DFT results

| Crystal | Symmetry | System | Theory | Remark | Result | expt. |
|---|---|---|---|---|---|---|
| θ-alumina | C2/m | neutral point defect V_O (site 2 of 3), supercell of 30 atoms | PBEsol | - | avg. 1NN radial relaxation around the defect (+ outward, − inward) -0.030 Å; maximum host-atom displacement 0.201 Å | - |
| Pb4TeS3 | Pm-3m | - | PBEsol | doubtful: the cell and its end members may not have kept one structure | energy relative to the composition-weighted average of PbS and PbTe in their Fm-3m forms 75.97 meV per atom | - |
| Ga3As2Sb | P3m1 | (11-20) surface, 8.4 Å film | PBEsol | - | ionization potential (IP) 4.8 eV | - |
| ordered Ga0.8Al0.2As | Imm2 | (100) surface plane, 8.1 Å thick film | PBE+D3(BJ) | - | computed bandgap 1.1 eV | Ga0.8Al0.2As (alloy, F-43m): band gap = 1.76 eV (film, low temperature, -400 mV bias, photocurrent onset) |